compound, system, functional, remark, energy of the product minus that of the free molecule plus the empty glass [eV]
HfSiO₄ with an amorphous structure, "reaction Si-O + H2S → Si-SH + H-O of one molecule with one Si-O bond, lowest obtained in a survey of bonds of the same type", r2SCAN on r2SCAN+rVV10 geometries, the same calculation in r2SCAN+rVV10 missed its lab check on reaction energies; a learned potential made the glass; the search is unsure in glasses with a metal; the attacked bond doesn't fully break, 0.15